With r²SCAN+rVV10, we obtain for La3GeTe2 in Immm, No. 71 (remark: metallic, and in good metals electrons carry most of the heat) a bulk over shear modulus of 1.77, a longitudinal sound speed of 4.08 km/s, a transverse sound speed of 2.31 km/s, a mean sound speed of 2.57 km/s, a Debye temperature of 239 K and a minimum lattice thermal conductivity of 0.47 W/(m K).
As measured, CdTe (phase not stated) has a Debye temperature of 158 K (bulk value). As measured, CdTe (zincblende, F-43m) has a longitudinal speed of sound of 3.4 km/s (300 K) and a transverse speed of sound of 1.7 km/s (300 K). With r²SCAN+rVV10, we obtain for wurtzite CdTe a bulk over shear modulus of 3.24, a longitudinal sound speed of 3.22 km/s, a transverse sound speed of 1.51 km/s, a mean sound speed of 1.70 km/s, a Debye temperature of 155 K and a minimum lattice thermal conductivity of 0.33 W/(m K).
Calculations on ScTiGe4 in Amm2, No. 38 with r²SCAN (remark: metallic, and in good metals electrons carry most of the heat) yield a bulk over shear modulus of 1.40, a longitudinal sound speed of 5.59 km/s, a transverse sound speed of 3.38 km/s, a mean sound speed of 3.74 km/s, a Debye temperature of 431 K and a minimum lattice thermal conductivity of 1.0 W/(m K).
With r²SCAN, we obtain for Ca2Rh4InGa3 in P-4m2 (remark: metallic, and in good metals electrons carry most of the heat) a bulk over shear modulus of 4.04, a longitudinal sound speed of 4.50 km/s, a transverse sound speed of 1.94 km/s, a mean sound speed of 2.19 km/s, a Debye temperature of 245 K and a minimum lattice thermal conductivity of 0.66 W/(m K).